According to DFT-r2SCAN, Zr6PtSn (Pm-3) has an energy of formation of -0.51 eV/atom.

At the DFT-r2SCAN level, rhombohedral Ca2Mn2Ni15 (R-3m) shows an energy of formation of -0.10 eV/atom.

According to r2SCAN+rVV10, monoclinic La6Ge3I5 (C2/m) has an energy of formation of -1.45 eV/atom.

At the r2SCAN+U+rVV10 level, tetragonal Rb4MnSbCl12 (P4/mmm) shows an energy of formation of -1.64 eV/atom.

According to DFT-r2SCAN, orthorhombic LaBO3 (Cmcm) has an energy of formation of -3.32 eV/atom.

According to DFT-r2SCAN, cubic YbTl3 (Pm-3m) has an energy of formation of -0.29 eV/atom. Experimentally, it has a formation enthalpy of -26.21 kcal/mol (AuCu3 type, 298 K, DTA).

At the DFT-r2SCAN level, tetragonal Hf2Pd9Ag (P4/mmm) shows an energy of formation of -0.63 eV/atom.

According to r2SCAN+rVV10, K2PuCl6 (P-1) has an energy of formation of -2.25 eV/atom.

At the DFT-r2SCAN level, tetragonal YPd2Si2 (I4/mmm) shows an energy of formation of -0.98 eV/atom.

At the r2SCAN+rVV10 level, Y8IrS3 (P63mc) shows an energy of formation of -1.26 eV/atom.

At the r2SCAN+rVV10 level, Na2CdTeS (P3m1) shows an energy of formation of -1.00 eV/atom.

At the DFT-r2SCAN level, hexagonal VAlB4 (P6/mmm) shows an energy of formation of -0.38 eV/atom.